The point defect Ni$_{\mathrm{Li}}$ in cation-ordered rocksalt Li$_{3}$NbO$_{4}$ (sublattice concentration 1/12) was studied in r2SCAN, where its net spin magnetisation per cell equals 1 μB and its largest single-site spin moment (m$_{max}$) equals 0.985 μB.

Within PBEsol+SOC, Sr substituting for Y in YFeC (P42/mmc) (1 in 8) (remark: doubtful) is found to have a net spin magnetisation per cell of 10.6 μB.

Sb substituting for Te in CsAcTe2 (R-3m) (7.14% Sb) was studied in HSE06, where its net spin magnetisation per cell equals 1 μB and its largest single-site spin moment (m$_{max}$) equals 0.559 μB.

The point defect V$_{\mathrm{H}}^{0}$ in LiF$_{2}$H (R$\bar{3}$m, No. 166) (32-atom supercell) was studied in mBEEF, where its net spin magnetisation per cell equals 1 μB and its largest single-site spin moment (m$_{max}$) equals 0.465 μB.

The point defect Sb$_{\mathrm{Pt}}$ in L12 Fe$_{3}$Pt (sublattice concentration 1/8) was studied in r2SCAN (remark: doubtful), where its net spin magnetisation per cell equals 70.21 μB.

A neutral Mg vacancy (next to 3 S and 1 Se) in MgCdSSe (Cm) (36-atom cell) was studied in LAK, where its net spin magnetisation per cell equals 2 μB and its largest single-site spin moment (m$_{max}$) equals 0.497 μB.

The point defect K$_{\mathrm{Sr}}$ (site 3 of 3) in Sr$_{3}$Sc$_{4}$O$_{9}$ (R3, No. 146) (sublattice concentration 1/6) was studied in TM, where its net spin magnetisation per cell equals 0.998 μB and its largest single-site spin moment (m$_{max}$) equals 0.194 μB.

Within AM05, a neutral Zn vacancy (site 8 of 8) in Zn8S3Te5 (Pm) (32-atom cell) (remark: doubtful) is found to have a net spin magnetisation per cell of 0.149 μB and a largest single-site spin moment (m$_{max}$) of 0.031 μB.